Simulation summary

KHI2 [I4/mcm] by DFT (PBEsol) => lowest Γ-point phonon frequency excluding acoustic modes (imaginary reported as negative) 26.28 cm-1, ε∞ (isotropic average) 3.689, static refractive index n(0) averaged over directions 1.921, Δn (ne − no) -0.311
monoclinic Co3Ni8 [C2/m] by EAM (force field) => lowest Γ-point phonon frequency excluding acoustic modes (imaginary reported as negative) 108.2 cm-1
orthorhombic ScIrGa [Pnma] by PET-MAD-S 1.6 (machine-learned potential) => lowest Γ-point phonon frequency excluding acoustic modes (imaginary reported as negative) 42.62 cm-1
ScNiSn [F-43m] by DFT (PBEsol) => lowest Γ-point phonon frequency excluding acoustic modes (imaginary reported as negative) 172.4 cm-1
monoclinic InAl3AsSb3 [Cm] by PET-OMAD-S (machine-learned potential) => lowest Γ-point phonon frequency excluding acoustic modes (imaginary reported as negative) 35.39 cm-1
tetragonal Ti8Ta [I4/mmm] by EAM (force field) => lowest Γ-point phonon frequency excluding acoustic modes (imaginary reported as negative) 105.3 cm-1
rhombohedral MgAu4Zn2Al [R-3m] by PET-OMat-S (machine-learned potential) => lowest Γ-point phonon frequency excluding acoustic modes (imaginary reported as negative) 29.46 cm-1
hexagonal MgCu6Zn6 [P6/mmm] by DFT (PBEsol) => lowest Γ-point phonon frequency excluding acoustic modes (imaginary reported as negative) 44.51 cm-1
tetragonal MgZnSe2 [I-42d] by DFT (PBEsol) => lowest Γ-point phonon frequency excluding acoustic modes (imaginary reported as negative) 67.60 cm-1
tetragonal Ta2Pt [I4/mcm] by DFT (PBEsol) => lowest Γ-point phonon frequency excluding acoustic modes (imaginary reported as negative) 74.78 cm-1
orthorhombic SrPd5Bi2 [Immm] by MACE-MPA-0 (machine-learned potential) => lowest Γ-point phonon frequency excluding acoustic modes (imaginary reported as negative) -33.31 cm-1
cubic TiMnRuAl [F-43m] by DFT (PBEsol) => lowest Γ-point phonon frequency excluding acoustic modes (imaginary reported as negative) 217.1 cm-1
V5WRu4 [P4/mmm] by SevenNet-l3i5 (machine-learned potential) => lowest Γ-point phonon frequency excluding acoustic modes (imaginary reported as negative) -61.18 cm-1
hexagonal Rb2NaP [P63/mmc] by BLYP => lowest Γ-point phonon frequency excluding acoustic modes (imaginary reported as negative) 46.54 cm-1
tetragonal MoNiAu2 [P4mm] by PET-OMat-S (machine-learned potential) => lowest Γ-point phonon frequency excluding acoustic modes (imaginary reported as negative) 54.54 cm-1
SrFeCoSi2 [I-4m2] by DFT (PBEsol) => lowest Γ-point phonon frequency excluding acoustic modes (imaginary reported as negative) 159.0 cm-1